We ran HISS + one-dimensional multiphonon theory with HSE06 coupling on a vacant scandium site (VSc) in cubic scandium oxide (on the Sc site with 6 O neighbours at a mean 2.12 Å, net spin 1 μB at charge -2 and 0 μB at charge -3) (remark: one charge is never the lowest (negative U); from an extrapolated curve; other routes probably dominate; such values missed their lab check badly, and real capture can be far faster) and found that its direct non-radiative multiphonon capture cross-section for holes at 300 K, defect initially in charge state -3 is 6e-16 cm².